Simulation summary

Formula, Case, Functional, Remark, Result
"Si(111), with one H on each top Si atom", "etch step (*Si)2Si(OH)2 + H2O(g) + NH3(g) → (*Si)Si(OH)3 + *SiH + NH3(g) (H2O breaking the Si-Si back bond, with NH3 as the proton's relay; once the site has reacted with 1 H2O), 1.15 nm² cell", transition-state theory on rev-vdW-DF2//r2SCAN+rVV10, r2SCAN+rVV10 missed its lab check on barriers; a higher saddle may lie on the way, "lg(k/s⁻¹) at 25 °C, reactant already adsorbed -5.4; lg(k/s⁻¹) at 250 °C, reactant already adsorbed 1.9; lg(k/s⁻¹) at 600 °C, reactant already adsorbed 5.9"
amorphous SiO2 with 4.1 OH per nm², "reaction O-SiHCl2* + H2O → O-SiHCl(OH)* + HCl (co-reactant's ligand exchange; following O-H* + SiHCl3 → O-SiHCl2* + HCl; the grafted Si is bonded to one O of the surface), 1.45 nm² cell", transition-state theory on rev-vdW-DF2//r2SCAN+rVV10, r2SCAN+rVV10 missed its lab check on barriers; one patch of a glass that a learned potential made, common logarithm of the rate constant in s⁻¹ for the adsorbed reactant to cross the barrier at 300 °C 6.0; common logarithm of the rate constant in s⁻¹ for the adsorbed reactant to cross the barrier at 400 °C 6.7
otherwise H-covered Si(110), "reaction CH3* + H* → CH4(g) (recombinative desorption) at two bonded surface atoms (Si-CH3 and Ge-H), 1.25 nm² cell", transition-state theory on HSE06-D3(BJ)//r2SCAN+rVV10 with a ωB97M-V cluster correction, r2SCAN+rVV10 missed its lab check on barriers; a higher saddle may lie on the way, common logarithm of the reaction rate constant over the barrier (s⁻¹) at T = 400 °C -8.1; common logarithm of the reaction rate constant over the barrier (s⁻¹) at T = 600 °C -3.2; common logarithm of the reaction rate constant over the barrier (s⁻¹) at T = 800 °C -0.1; common logarithm of the reaction rate constant over the barrier (s⁻¹) at T = 1000 °C 2.1